## WS₂, recoil event initiated on the sulfur sublattice, 2H form, struck atom bound to 3 tungsten atoms, supercell of 150 atoms at 0 K on the r2SCAN+rVV10 lattice, initial momentum approx. 3° off [10-10] and 65° off the direction toward a bonded neighbour, its line passing 1.4 Å from the W site 3.7 Å further on
r2SCAN molecular dynamics results
remark: not checked against measurements; may be off, as a trajectory didn't conserve energy well
displacement threshold energy Ed for creating a stable defect of any kind: 23.7 eV
TDE for Frenkel pair production (PKA or any other atom): 23.7 eV

## MoS2, recoiling Mo atom, 2H polytype, bonded to 6 S, 150-atom cell at 0 K, at r2SCAN+rVV10's lattice, kicked along [-1 0.52 0.48 0.11], 36° from pointing at a bonded neighbour, on a line that passes 0.9 Å from the Mo atom 3.0 Å ahead
r2SCAN molecular dynamics results
remark: not checked against measurements
displacement threshold energy Ed for creating a stable defect of any kind: 31.1 eV
TDE for Frenkel pair production (PKA or any other atom): 31.1 eV

## BN (F-43m), recoil event initiated on the boron sublattice, coordination 4 N, 184-atom box, 0 K, recoil angle ≈3° to [100] and 53° to a PKA-to-neighbor bond vector, impact parameter b = 0.2 Å for B 3.6 Å ahead
r2SCAN molecular dynamics results
remark: not checked against measurements
displacement threshold energy Ed for creating a stable defect of any kind: 34.2 eV
TDE for Frenkel pair production (PKA or any other atom): 34.2 eV

## SiO₂, recoil event initiated on the oxygen sublattice, low-quartz structure, struck atom bound to 2 Si, 0 K box of 180 atoms, launched at one neighbour ca. 3° off their bond line, 3° off a direct hit on a bonded atom and 71° off the c axis, Si lying 1.6 Å ahead at a lateral offset of 0.1 Å
r2SCAN molecular dynamics results
remark: this method missed its lab check in oxides; the pseudopotentials are a few % off in the closest collision
displacement threshold energy Ed for creating a stable defect of any kind: 49.1 eV
TDE for Frenkel pair production (PKA or any other atom): 49.1 eV